{"compound": "BiRuO5", "space_group": "P1, #1", "method": "r²SCAN", "computed lowest direct bandgap [eV]": 0.44}
{"compound": "Sr2P2O7", "space_group": "Pnma, #62", "method": "HSE", "computed lowest direct bandgap [eV]": 7.04, "computed band gap including spin-orbit coupling [eV]": 7.04}
{"compound": "Sc2GeO5", "space_group": "C2/c, #15", "method": "r²SCAN", "computed lowest direct bandgap [eV]": 4.97}
{"compound": "LiAlTe2", "space_group": "I-42d", "method": "HSE", "computed lowest direct bandgap [eV]": 3.12, "computed band gap including spin-orbit coupling [eV]": 2.88, "mass density [g/cm³]": 4.00, "formation energy ΔE_cp relative to the most competing phases [meV per atom]": -54}